Simulation summary

We ran r²SCAN with semicore states on an O atom (bonded to 1 In and 2 Ga at 1.81 to 2.10 Å) in InGaZnO4 (amorphous, quench rate = 3 K/ps) (defect-free, quenched sample 3) (remark: such values missed their lab check; a learned potential made the glass) and found that its quadrupole coupling C_Q of ¹⁷O is 3.68 MHz.